[r²SCAN] cubic AsB, As_B–C_As complex, charge -1, C3v symmetry, local vibrational mode: the 3rd highest of 4, in a phonon gap (remark: its lab check passed, but had no case like this; the cell may be too small; may depend on the cell's size and k-points): isotope shift of the harmonic wavenumber (¹³C in place of ¹²C at the defect's C) = -11.6 cm-1
[r²SCAN] bixbyite In2O3 in No. 206, Al_In–N_O complex, charge 0, C1 symmetry, local vibrational mode: the 2nd highest of 3, in a phonon gap (remark: its lab check passed, but had no case like this): isotope shift of the harmonic wavenumber (¹⁵N in place of ¹⁴N at the defect's N) = -1.0 cm-1
[r²SCAN] HfO4Zr in No. 7, C_O–Y_Hf complex, polar orthorhombic phase, Hf and Zr in alternate (001) planes, charge +1, at a 3-fold site of O, C1 symmetry, local vibrational mode: the only one (remark: its lab check passed, but had no case like this): isotope shift of the harmonic wavenumber (¹³C in place of ¹²C at the defect's C) = -29.1 cm-1
[r²SCAN] AlN, Be_Al–C_N complex, charge +4, C1 symmetry, local vibrational mode: the highest of 3, mainly a stretch of N-C: isotope shift of the harmonic wavenumber (¹³C in place of ¹²C at the defect's C) = -24.5 cm-1, isotope shift of the harmonic wavenumber (¹⁵N in place of ¹⁴N at an N 1.37 Å from the defect's C) = -13.2 cm-1